C migration by the vacancy mechanism in C [Fd-3m] (path: the easiest) was studied in r2SCAN on a learned potential's paths, where its migration barrier equals 2.83 eV.